DFT results

crystal & symmetry & method & aggregate shear-wave velocity V$_{S}$ [km/s] & Debye temperature from elastic constants [K] \\
\hline
orthorhombic ZrScAg$_{5}$Hg & Amm2, orthorhombic & MACE-MPA-0 (machine-learned potential) & 1.774 & 220.8 \\
tetragonal LuSiGeNbO$_{8}$ & I$\bar{4}$m2, tetragonal & PBE & 3.837 & 564.0 \\
cubic Ti$_{4}$C$_{3}$N & Pm$\bar{3}$m, cubic & AM05 & 6.345 & 977.7 \\
BaSr & Pm-3m & r2SCAN & 1.299 & 109.6 \\
Li4Ta3NbO12 & R3 & MACE-MPA-0+D3(BJ) (machine-learned potential) & 3.526 & 529.1 \\
Cd3HgZn2Te6 & P1 & Stillinger-Weber (force field) & 1.756 & 184.4 \\
BaSrNb2O6 & Fm-3m & SevenNet-l3i5 (machine-learned potential) & 3.517 & 485.4 \\
monoclinic ScAlGa$_{2}$O$_{6}$ & Cm, monoclinic & MACE-MPA-0 (machine-learned potential) & 2.741 & 418.0 \\
orthorhombic Pd$_{3}$PtS$_{4}$ & Fmmm, orthorhombic & PBEsol & 1.786 & 228.5 \\
Pt4SiGe & Cmmm & PBE & 2.027 & 267.1 \\
cubic Ti$_{4}$Co$_{4}$Sb$_{3}$As & P$\bar{4}$3m, cubic & PBEsol & 3.354 & 442.6 \\
NaLi2N3C3O3 & Cm & PBE & 1.946 & 279.4 \\
rhombohedral GaScIn$_{2}$O$_{6}$ & R3, rhombohedral & PBEsol & 3.369 & 495.3 \\
monoclinic Mg$_{2}$Hf$_{2}$ZrTiO$_{10}$ & Cm, monoclinic & MACE-MPA-0 (machine-learned potential) & 3.296 & 463.9 \\
orthorhombic YScInN$_{3}$ & Imm2, orthorhombic & PBE & 3.962 & 555.4 \\
cubic ordered Na$_{0.75}$Li$_{1.25}$Se & P$\bar{4}$3m, cubic & PBE & 1.944 & 233.6 \\